Simulation summary

C interstitial at the asymmetric Σ27 (1 4̄ 1)/(1̄1 4̄ 5) grain boundary in fcc Cu (35.4° misorientation), site ranked 47 of 65 from the most stable by a learned potential, 1.23 solute atoms per nm² / DFT (PBEsol) (remark: not checked against measurements) / solute segregation energy with respect to the most stable solute site in bulk Cu (negative for attraction): -0.31 eV